First-principles data

## TiWGe2Si2 in F222, V substituting for Ti, 25% V
r2SCAN results
density of states within about 0.4 eV of the Fermi energy: 0.375 states/eV per atom

## tetragonal Bi2O2Te (bismuth oxytelluride) in I4/mmm, #139, substitutional P impurity at the O site, 25% P doping
PBE results
remark: doubtful
density of states within about 0.4 eV of the Fermi energy: 0.394 states/eV per atom

## cubic ordered NaZn0.5Hg0.5H3 in Fm-3m, #225
WC results
density of states within about 0.4 eV of the Fermi energy: 0.097 states/eV per atom
isotropic shear modulus μ (Hill approximation): 19.60 GPa
VRH Young's modulus: 52.32 GPa
frequency of the highest optical mode at Γ in the computed cell: 1371 cm^-1

## orthorhombic WGeSi in Amm2, #38, neutral W antisite on the Ge site (next to 2 Ge, 3 Si and 5 W), 24 atoms/cell
PBE results
density of states within about 0.4 eV of the Fermi energy: 0.308 states/eV per atom

## trigonal Ga4Al2N5P in P3m1, #156, neutral vacant N site (site 3 of 5), 36 atoms/cell
LDA results
density of states within about 0.4 eV of the Fermi energy: 0.121 states/eV per atom

## hexagonal MoVS4 in P-6m2, #187, substitutional Sb impurity at the Mo site, on 1 of 4 sublattice sites
vdW-DF results
density of states within about 0.4 eV of the Fermi energy: 0.421 states/eV per atom
near-EF spin polarization: -17.82 %
net μ_spin per cell: 2.824 μ_B
highest spin magnetic moment among all atomic sites: 0.711 μ_B

## NbSiC2 in P3m1, V substituting for Nb (site 2 of 3), 1 in 9
PBE results
density of states within about 0.4 eV of the Fermi energy: 0.371 states/eV per atom

## tetragonal YRu2Si2 in I4/mmm, #139, neutral Ru antisite on the Y site, 25 atoms/cell
PBEsol results
density of states within about 0.4 eV of the Fermi energy: 0.551 states/eV per atom

## cubic La3Ac in Pm-3m, #221
PBEsol results
density of states within about 0.4 eV of the Fermi energy: 1.648 states/eV per atom
frequency of the highest optical mode at Γ in the computed cell: 100.5 cm^-1
ΔH_mix from the Fm-3m end members Ac and La: 5.352 meV/atom

## tetragonal LaIrGe3 in I4mm, #107
rev-vdW-DF2 results
density of states within about 0.4 eV of the Fermi energy: 0.317 states/eV per atom

## Ge3C in P2/m
r2SCAN results
density of states within about 0.4 eV of the Fermi energy: 0.147 states/eV per atom

## In2GaTe3 in P-3m1, neutral H interstitial, 24-atom cell
r2SCAN results
density of states within about 0.4 eV of the Fermi energy: 0.375 states/eV per atom

## orthorhombic PdNiSi2 in Pmc2_1, #26, neutral interstitial O, 32 atoms/cell
LDA results
density of states within about 0.4 eV of the Fermi energy: 0.289 states/eV per atom

## rhombohedral MoAl5 in R-3c, #167, neutral vacant Al site (next to 10 Al and 2 Mo), 48 atoms/cell
PBE results
density of states within about 0.4 eV of the Fermi energy: 0.217 states/eV per atom

## cubic ordered Al0.25Ga0.75As in Pm-3m, #221
PBE results
remark: doubtful
density of states within about 0.4 eV of the Fermi energy: 0.469 states/eV per atom

## trigonal MoReS3Se in P3m1, #156, substitutional Sb impurity at the Se site, on 1 of 4 sublattice sites
r²SCAN+D3(BJ)-ATM+SOC results
remark: doubtful: the cells may differ in a second way, such as a distortion that only some of them made, so their differences needn't come from the stated change
density of states within about 0.4 eV of the Fermi energy: 0.251 states/eV per atom

## orthorhombic CrB4 (chromium tetraboride) in Immm, #71
PBE results
density of states within about 0.4 eV of the Fermi energy: 0.132 states/eV per atom

## monoclinic ordered NbWS0.5Se3.5 in Pm, #6, substitutional Sb impurity at the Se site (site 7 of 7), 14.3% Sb doping
LDA results
density of states within about 0.4 eV of the Fermi energy: 0.369 states/eV per atom

## orthorhombic Cu2Se (copper(I) selenide) in Cmcm, #63, substitutional As impurity at the Se site, 6.25% As doping
PBE results
density of states within about 0.4 eV of the Fermi energy: 0.102 states/eV per atom

## hexagonal NbSbI in P-6m2, #187, substitutional Te impurity at the I site, 12.5% Te doping
rev-vdW-DF2 results
density of states within about 0.4 eV of the Fermi energy: 0.603 states/eV per atom

## D019 WCo3
PBE results
density of states within about 0.4 eV of the Fermi energy: 0.837 states/eV per atom
near-EF spin polarization: -6.24 %
highest spin magnetic moment among all atomic sites: 0.392 μ_B

## trigonal Mn2ZnTe3 in P-3m1, #164
PBE results
density of states within about 0.4 eV of the Fermi energy: 0.515 states/eV per atom
near-EF spin polarization: -4.83 %
highest spin magnetic moment among all atomic sites: 3.980 μ_B

## hexagonal TaSe2 (tantalum diselenide) in P6_3/mmc, #194, substitutional Bi impurity at the Se site, on 1 of 16 sublattice sites
LDA results
density of states within about 0.4 eV of the Fermi energy: 0.638 states/eV per atom

## tetragonal TiMoCoAl5 in P4/mmm, #123, neutral vacant Ti site, 32 atoms/cell
LDA results
density of states within about 0.4 eV of the Fermi energy: 0.675 states/eV per atom

## trigonal ordered W0.5Mo0.5Al5 in P312, #149
r2SCAN results
density of states within about 0.4 eV of the Fermi energy: 0.171 states/eV per atom

## Sn3Si3C2Ge4 in Pmm2, As substituting for Ge (site 4 of 4), 12.5% As
PBEsol results
density of states within about 0.4 eV of the Fermi energy: 0.166 states/eV per atom

## ZrPtSe3Te in P3m1, Sb substituting for Te, 1 in 4
PBE+D3(BJ) results
density of states within about 0.4 eV of the Fermi energy: 0.374 states/eV per atom

## rhombohedral CoPtSi4 in R-3m, #166
r²SCAN+rVV10 results
density of states within about 0.4 eV of the Fermi energy: 0.189 states/eV per atom

## VMoN2 in P-3m1, neutral H interstitial, 36-atom cell
revPBE results
density of states within about 0.4 eV of the Fermi energy: 0.456 states/eV per atom

## hexagonal Ni3InBi in P-6m2, #187, neutral vacant Bi site, 30 atoms/cell
PBE results
density of states within about 0.4 eV of the Fermi energy: 0.883 states/eV per atom

## SiAl7 in P4/mmm
r2SCAN results
remark: doubtful
density of states within about 0.4 eV of the Fermi energy: 0.353 states/eV per atom

## orthorhombic HfZr3NbN5 in Imm2, #44
r2SCAN results
density of states within about 0.4 eV of the Fermi energy: 0.357 states/eV per atom